First-principles data

Crystal, Symmetry, Case, Theory, Spin-up minus spin-down electron count in the atom's Voronoi cell [electrons]
monoclinic hafnium(IV) oxide, No. 14, "Rh at the Hf position, charge -2, spin 1/2, about C1 symmetry, nucleus: Hf with 7 O at 1.98 to 2.25 Å, 3.25 Å from the atom with the most spin", PBEsol on HSE06 geometries, 0.002